DFT results

1. intermediate in the aqueous oxidation of the Si-Ge bond of SiH(OH)2-GeH3 (a cluster model of SiGe) by HO2⁻, 3 further explicit waters, etchant at 1 mol/L, multistep oxidation; at this point: adduct: B3LYP-D4/C-PCM interatomic distance r(Si-Ge) for the bond to the departing group 2.454 Å